First-principles data

PBEsol gives W6Mo in Fmmm (-1% biaxial strain in the (010) plane) an a-axis length of 3.119 Å, a b of 4.498 Å, a lattice parameter c of 30.92 Å, a density of 18.36 g/cm^3, a mean nearest-neighbour (NN) spacing of 2.701 Å and a distance from tungsten to the closest atom in its first coordination shell of 2.694 Å.
SevenNet-l3i5 (machine-learned potential) predicts that FeLa₂SiO₆ in P1̄, No. 2 (remark: not the ground state; without LO-TO splitting) has a highest Γ-point phonon frequency of 735 cm-1.